First-principles data

Crystal & Symmetry & System & Theory & Remark & Result \\
\hline
Ti$_3$ZrHf$_2$N$_6$ & P2/m, #10 & S substitutional on N (SN) (next to 1 Hf, 4 Ti and 1 Zr), S doping level: 16.7% & PW91 & - & N(E) within ~0.4 eV of E$_F$ 0.462 states/eV per atom \\
ordered GaTe$_{0.5}$Se$_{0.25}$S$_{0.25}$ & Cm, #8 & - & r2SCAN+D4 & - & conduction-band effective mass 0.22 m_0 \\
Li3SbO4 & I4/mmm & (100) surface, 6.2 Å film & DFT (LDA) & - & IP 6.01 eV \\
Al$_2$Ru & I4/mmm, #139 & neutral missing Ru atom (VRu), -0.5% biaxial (001) strain, 27-atom supercell, Ru-rich conditions & DFT-r2SCAN & doubtful: it includes the strain energy of another functional's geometry & E$_f$ 3.20 eV \\
ordered AlAs$_{0.5}$P$_{0.5}$ & P$\bar{4}$m2, #115 & - & DFT-PBE & - & unit-cell parameter a 3.971 Å; unit-cell edge length c 5.619 Å \\
ordered MgTe$_{0.25}$Se$_{0.75}$ & P$\bar{4}$3m, #215 & As substitutional on Se (AsSe), 1 in every 12 substituted & TPSS & - & total spin magnetic moment of the cell 1 Bohr magnetons; maximum local spin moment 0.270 Bohr magnetons \\
Ta3Ge4Si2 & C2 & - & PET-OMat-S (machine-learned potential) & - & bulk modulus B 161 GPa \\
PtInAl & F-43m & (110) surface, 8.8 Å film & DFT-PBE & - & E$_{surf}$ 0.89 J m⁻² \\
GeBi$_2$Se$_2$Te$_2$ & R3m, #160 & nanosheet, 1L & DFT (LDA) & doubtful: the gap is so narrow that the bands may be crossed or inverted & computed bandgap energy 0.13 eV \\
Fe$_7$NbTa$_5$ & R3m, #160 & - & DFT-PBEsol & - & N(E) within ~0.4 eV of E$_F$ 1.086 states/eV per atom; spin polarization near E$_F$ -8.46 %; maximum local spin moment 1.310 Bohr magnetons; mixing energy relative to Ta$_6$Fe$_7$ and Nb$_6$Fe$_7$ in the R$\bar{3}$m structure 0.302 meV per atom \\
LiCu$_2$Ni & P4/mmm, #123 & Ga substitutional on Li (GaLi), 1 in every 8 substituted & DFT-PBEsol & - & N(E) within ~0.4 eV of E$_F$ 0.400 states/eV per atom \\
SnPb$_2$Se$_3$(100) surface & I4/mmm, #139 & 8.6 Å thin film & LDA (VWN) & doubtful: it includes the strain energy of another functional's geometry & E$_{surf}$ 0.39 J m⁻² \\
NiCoFe$_2$(110) surface & P4/mmm, #123 & 6.2 Å thin film & revPBE & - & magnetization M 2.10 μB/atom \\
ordered MoSe$_{1.5}$Te$_{0.5}$ & P3m1, #156 & neutral antisite Mo on the Se sublattice (MoSe) (site 1 of 3), 24-atom supercell, referenced to the pure elements & MACE-MPA-0 (machine-learned potential) & doubtful: it includes the strain energy of another functional's geometry & E$_f$ 4.04 eV \\
Ru$_2$NbTi(110) surface & P4/mmm, #123 & 8.6 Å thin film & DFT-PBEsol & - & E$_{surf}$ 2.54 J m⁻² \\
AlInO$_3$ & P6$_3$/mmc, #194 & Mg substitutional on Al (MgAl), 1 in every 6 substituted & HSE06+D3(BJ) & - & computed largest E$_g$ near the Fermi energy 3.352 eV; computed gap between the highest occupied and lowest unoccupied levels 0.000 eV; total spin magnetic moment of the cell 1 Bohr magnetons; maximum local spin moment 0.172 Bohr magnetons \\
InGa3Se4 & P3m1 & P substituting for Se (site 4 of 4), 1 in 16 & rev-vdW-DF2 & - & substitution energy 1.18 eV \\
TiHf$_2$S$_6$ & C2/m, #12 & nanosheet, 1L & PBE+D3(BJ) & - & cleaving energy 0.43 J m⁻² \\
ordered Mg$_{0.5}$Cd$_{0.5}$ & - & film with its surfaces parallel to the (110) planes, around 8 angstroms thick, outermost cadmium swapped out for calcium & DFT (LDA) & - & N(E) within ~0.2 eV of E$_F$ 0.479 states/eV per atom \\
Li2O & Fm-3m & (111) surface, 16.0 Å film & DFT-PBE & - & IP 3.94 eV \\
Bi2TaNb3Ge4Sb2 & I4mm & - & DFT-PBE & - & N(E) within ~0.4 eV of E$_F$ 0.302 states/eV per atom \\
TaZrC$_2$(10$\bar{1}$0) surface & R$\bar{3}$m, #166 & 3.7 Å thin film & DFT-PBE & - & N(E) within ~0.2 eV of E$_F$ 0.357 states/eV per atom \\
Zn$_2$NCl & Pna2$_1$, #33 & - & DFT-PBEsol & - & enthalpy of formation -0.53 eV per atom \\
ordered Sr$_{0.5}$Ca$_{0.5}$IrO$_3$ & Amm2, #38 & - & DFT-PBE & - & N(E) within ~0.4 eV of E$_F$ 0.486 states/eV per atom; spin polarization near E$_F$ -5.96 %; maximum local spin moment 0.154 Bohr magnetons; mixing energy relative to CaIrO$_3$ and SrIrO$_3$ in the Cmcm structure 5.210 meV per atom \\